Task: estimate the LDA result for TlRb2Br3 (Immm) (remark: doubtful: it includes the strain energy of another functional's geometry).
Answer: formation energy -1.64 eV per atom

Q: What does MACE-MPA-0 (machine-learned potential) give for Bi3SnO7 (C2221)?
A: The formation energy is -1.46 eV per atom.

Q: What does PBEsol give for FeRuSrO6 (P-31c) (remark: doubtful)?
A: The formation energy is -1.61 eV per atom.

Task: estimate the PBEsol result for BaMgAg2Al (C2).
Answer: formation energy -0.22 eV per atom

Q: What does PBEsol+D3(BJ) give for BeCaAsH (P3m1)?
A: The formation energy is -0.81 eV per atom.

Task: estimate the r²SCAN+rVV10 result for CoSc2Lu4O12 (P1) (remark: doubtful: it includes the strain energy of another functional's geometry).
Answer: formation energy -3.20 eV per atom

Task: estimate the optB86b-vdW result for RbK4LiAs2 (R-3m) (remark: doubtful: it includes the strain energy of another functional's geometry).
Answer: formation energy -0.43 eV per atom

Task: estimate the rSCAN result for LuCuTe2 (R-3m) (remark: doubtful: it includes the strain energy of another functional's geometry).
Answer: formation energy -0.80 eV per atom

Q: What does rMS-RPBEl give for ordered Hf0.8Zr0.2SeTe (P3m1) (remark: doubtful: it includes the strain energy of another functional's geometry)?
A: The formation energy is -1.06 eV per atom.

Task: estimate the PBEsol result for Zn2WMoN4 (P-6m2).
Answer: formation energy -0.41 eV per atom

Task: estimate the r²SCAN result for SrV3O8 (P21/m).
Answer: formation energy -2.79 eV per atom

Q: What does PET-OMAD-S (machine-learned potential) give for TiSnPtSe6 (P312) (remark: doubtful: it includes the strain energy of another functional's geometry)?
A: The formation energy is -0.57 eV per atom.

Task: estimate the PBEsol result for NiV3N (Pm-3m).
Answer: formation energy -0.63 eV per atom

Q: What does r²SCAN give for RbSeO2F (P21/m)?
A: The formation energy is -1.68 eV per atom.

Task: estimate the OFR2 result for Cd4PbS3Se2 (Imm2) (remark: doubtful: it includes the strain energy of another functional's geometry).
Answer: formation energy -0.62 eV per atom

Q: What does rVV10 give for bismuth diselenide (R-3m)?
A: The formation energy is -0.14 eV per atom.

Task: estimate the r²SCAN+rVV10 result for NbTiBa2O6 (P4/mmm) (remark: doubtful: it includes the strain energy of another functional's geometry).
Answer: formation energy -3.34 eV per atom

Q: What does MACE-MPA-0 (machine-learned potential) give for InAg4Pt (P-6m2)?
A: The formation energy is 0.03 eV per atom.

Q: What does SevenNet-0 (machine-learned potential) give for Hg2PbSeTe2 (P3m1)?
A: The formation energy is -0.23 eV per atom.

Q: What does SevenNet-l3i5 (machine-learned potential) give for FeTi5 (C2/m)?
A: The formation energy is -0.14 eV per atom.

Task: estimate the LDA result for CdPbSTe (R3m) (remark: doubtful: it includes the strain energy of another functional's geometry).
Answer: formation energy -0.30 eV per atom

Task: estimate the LDA result for Ga2AuAgSe4 (I-4) (remark: doubtful: it includes the strain energy of another functional's geometry).
Answer: formation energy -0.32 eV per atom

Q: What does SevenNet-l3i5 (machine-learned potential) give for ordered NbSe0.5S0.5 (Cm)?
A: The formation energy is -0.71 eV per atom.

Q: What does SevenNet-l3i5 (machine-learned potential) give for CdGaZr4C2 (P-6m2)?
A: The formation energy is -0.67 eV per atom.

Task: estimate the AM05 result for Sn4CuNi2Co (P3m1) (remark: doubtful: it includes the strain energy of another functional's geometry).
Answer: formation energy -0.18 eV per atom

Task: estimate the optB88-vdW result for Sn6AuCu (R-3) (remark: doubtful: it includes the strain energy of another functional's geometry).
Answer: formation energy 0.00 eV per atom

Q: What does PBEsol give for Ga3Te2Se2 (C2/m)?
A: The formation energy is -0.30 eV per atom.

Task: estimate the PBEsol result for Cd2Au3AsO6 (C2/m).
Answer: formation energy -0.73 eV per atom

Q: What does PBEsol give for Al2Rh (Fm-3m)?
A: The formation energy is -0.65 eV per atom.

Task: estimate the HSE06 result for Al3PtCo2 (Cmmm).
Answer: formation energy -0.64 eV per atom

Q: What does LAK give for Al4RhRu2 (R-3m)?
A: The formation energy is -0.67 eV per atom.

Task: estimate the LDA result for V4AlGa (Cmmm).
Answer: formation energy -0.20 eV per atom